Computed values

tetragonal La2Pt4Zn3Al (P-4m2), neutral missing zinc atom (VZn) (5-fold site), 30-atom cell, from the pure elements
functional: HSE06
remark: doubtful: it includes the strain energy of another functional's geometry
defect formation energy: 1.13 eV

TiRh3, film, in (111) orientation,, about 13 Å thick, with Co for the outermost Rh
functional: r2SCAN
remark: doubtful
net moment: 0.31 μB/atom